First-principles data

Ni (nickel) (#225), cadmium as a solute on the (100) face, unreconstructed, with the step along [011], on the vicinal (9 -1 1) surface with terraces 11.0 Å wide, one Cd per 7.3 Å of step, with Cd as an adatom on the terrace by RPBE on rescaled PBEsol geometries => magnetic moment of Cd 0.0 μB